Computed values

With r2SCAN+SOC, we obtain for the (110) surface of Mg2Au3Bi (space group P4/mmm) (9.4 Å film) (remark: doubtful) an electronic DOS in a window of about ±0.2 eV centered on the Fermi energy of 0.280 states/eV per atom. With HSE06, we obtain for the (11-20) ordered InP0.6As0.4 surface (space group R-3m, rhombohedral) (film 5.8 angstroms in thickness) an electronic DOS in a window of about ±0.2 eV centered on the Fermi energy of 0.407 states/eV per atom. Calculations on the (100) LaPtPdAl2 surface (space group P4/nmm, tetragonal) (film 8.7 angstroms in thickness) with PBEsol yield an electronic DOS in a window of about ±0.2 eV centered on the Fermi energy of 0.738 states/eV per atom. With r2SCAN+SOC, we obtain for the (100) Au3Cu7 surface (space group C2/m, monoclinic) (film 13.3 angstroms in thickness) (remark: doubtful) an electronic DOS in a window of about ±0.2 eV centered on the Fermi energy of 0.257 states/eV per atom. Calculations on V2Fe (space group P-3m1, trigonal) with HSE06 yield an electronic DOS in a window of about ±0.2 eV centered on the Fermi energy of 0.255 states/eV per atom. With BEEF-vdW, we obtain for the (10-10) Mg6RhAg2 surface (space group P-3m1, trigonal) (film 8.0 angstroms in thickness) (remark: doubtful) an electronic DOS in a window of about ±0.2 eV centered on the Fermi energy of 0.487 states/eV per atom. With r2SCAN, we obtain for VRu3 (space group Pm-3m, cubic) an electronic DOS in a window of about ±0.2 eV centered on the Fermi energy of 1.111 states/eV per atom and a mean carrier speed at the Fermi energy of 4.623 10⁵ m/s. With PBEsol, we obtain for LaCu2Zn4 (space group I4/mmm, tetragonal) an electronic DOS in a window of about ±0.2 eV centered on the Fermi energy of 0.287 states/eV per atom, an arithmetic mean of the Voigt and Reuss shear moduli of 44.98 GPa, an E_Hill of 116.8 GPa, an elastic stiffness coefficient c11 of 165.4 GPa, an elastic stiffness coefficient c12 of 71.17 GPa and an elastic stiffness coefficient c13 of 48.41 GPa. Calculations on the (11-20) FeCoNi2 surface (space group P-3m1, trigonal) (film 6.2 angstroms in thickness) with r2SCAN yield an electronic DOS in a window of about ±0.2 eV centered on the Fermi energy of 0.825 states/eV per atom, a spin polarisation in the vicinity of the Fermi level of -70.21 % and a highest spin magnetic moment among all atomic sites of 3.285 μB. Calculations on the (001) TiWSi4 surface (space group C2/m, monoclinic) (film 14.1 angstroms in thickness) with optPBE-vdW yield an electronic DOS in a window of about ±0.2 eV centered on the Fermi energy of 0.511 states/eV per atom. Calculations on Pd4Bi3 (space group I4/mmm, tetragonal) with r2SCAN yield an electronic DOS in a window of about ±0.2 eV centered on the Fermi energy of 0.316 states/eV per atom, an arithmetic mean of the Voigt and Reuss shear moduli of 22.24 GPa, an E_Hill of 62.46 GPa, an elastic stiffness coefficient c11 of 130.8 GPa, an elastic stiffness coefficient c12 of 102.2 GPa and an elastic stiffness coefficient c13 of 90.44 GPa. Calculations on the (110) CaBi surface (space group P4/mmm, tetragonal) (film 13.1 angstroms in thickness) with WC yield an electronic DOS in a window of about ±0.2 eV centered on the Fermi energy of 0.479 states/eV per atom. With LDA, we obtain for the (001) surface of ZrTiN2 (space group I41/amd) (4.4 Å film) an electronic DOS in a window of about ±0.2 eV centered on the Fermi energy of 0.566 states/eV per atom. Calculations on the (110) RuPd5GeSi2 surface (space group Amm2, orthorhombic) (film 3.5 angstroms in thickness) with r2SCAN+SOC yield an electronic DOS in a window of about ±0.2 eV centered on the Fermi energy of 0.419 states/eV per atom. With LDA, we obtain for a freestanding sheet of TaNi2Te3 (space group P21/m, monoclinic) (2-layer-thick film) an electronic DOS in a window of about ±0.2 eV centered on the Fermi energy of 0.506 states/eV per atom. With LDA, we obtain for the (110) AgSn surface (space group I4/m, tetragonal) (film 22.5 angstroms in thickness) an electronic DOS in a window of about ±0.2 eV centered on the Fermi energy of 0.348 states/eV per atom. Calculations on the (110) Ag4Zn2Ga5 surface (space group C2/m, monoclinic) (film 8.7 angstroms in thickness) with HSE06 yield an electronic DOS in a window of about ±0.2 eV centered on the Fermi energy of 0.238 states/eV per atom. Calculations on CaRhNiSi2 (space group I-4m2, tetragonal) with r2SCAN yield an electronic DOS in a window of about ±0.2 eV centered on the Fermi energy of 0.544 states/eV per atom. With r2SCAN, we obtain for the (11-20) surface of La2Pt3PdSn2 (space group P3m1) (4.6 Å film) an electronic DOS in a window of about ±0.2 eV centered on the Fermi energy of 0.570 states/eV per atom. With vdW-DF2, we obtain for the (110) Pt3Cu surface (space group P4/mmm, tetragonal) (film 7.7 angstroms in thickness) an electronic DOS in a window of about ±0.2 eV centered on the Fermi energy of 1.249 states/eV per atom. Calculations on the (100) surface of Mg4PdAl (space group I422) (16.8 Å film) with HSE06 yield an electronic DOS in a window of about ±0.2 eV centered on the Fermi energy of 0.378 states/eV per atom. With PBEsol, we obtain for the (0001) NbNi3 surface (space group R-3m, rhombohedral) (film 6.4 angstroms in thickness) an electronic DOS in a window of about ±0.2 eV centered on the Fermi energy of 0.654 states/eV per atom. With r2SCAN+SOC, we obtain for the (11-20) Zr2Se surface (space group P63/mmc, hexagonal) (film 5.2 angstroms in thickness) an electronic DOS in a window of about ±0.2 eV centered on the Fermi energy of 1.120 states/eV per atom. Calculations on the (010) surface of Cu5Sb (space group C2/m) (3.7 Å film) with PBEsol (remark: doubtful) yield an electronic DOS in a window of about ±0.2 eV centered on the Fermi energy of 0.355 states/eV per atom. Calculations on the (110) Sc5As4Se surface (space group I4/m, tetragonal) (film 12.1 angstroms in thickness) with BEEF-vdW yield an electronic DOS in a window of about ±0.2 eV centered on the Fermi energy of 0.238 states/eV per atom. Calculations on ScZr5Ru4 (space group P4/mmm, tetragonal) with HSE06 yield an electronic DOS in a window of about ±0.2 eV centered on the Fermi energy of 0.568 states/eV per atom. With SCAN+rVV10, we obtain for the (110) surface of Zr3Te (space group P4/mmm) (5.2 Å film) an electronic DOS in a window of about ±0.2 eV centered on the Fermi energy of 1.397 states/eV per atom. With HSE12s, we obtain for a sheet of NbMo2S2Se4 (space group Cm) (2 layers) an electronic DOS in a window of about ±0.2 eV centered on the Fermi energy of 0.363 states/eV per atom. Calculations on the (100) MnP-type RhAs surface (film 11.2 angstroms in thickness) with HSE06 yield an electronic DOS in a window of about ±0.2 eV centered on the Fermi energy of 0.327 states/eV per atom. With HSE12s, we obtain for the (11-20) Sc2SbTe surface (space group P63/mmc, hexagonal) (film 8.2 angstroms in thickness) an electronic DOS in a window of about ±0.2 eV centered on the Fermi energy of 0.568 states/eV per atom. With r2SCAN, we obtain for Nb3CN2 (space group P-62m) an electronic DOS in a window of about ±0.2 eV centered on the Fermi energy of 0.432 states/eV per atom. Calculations on the (11-20) surface of BaNiCu2 (space group R-3m) (6.2 Å film) with r2SCAN+rVV10 yield an electronic DOS in a window of about ±0.2 eV centered on the Fermi energy of 0.668 states/eV per atom.